Calculated properties

- BaLaMgSbO₆ (F-43m, #216), conduction electrons: HSE06 + SOC highest power factor over relaxation time (300 K) 7.2 ×10¹⁰ W/(m K² s), highest power factor over relaxation time (600 K) 22 ×10¹⁰ W/(m K² s)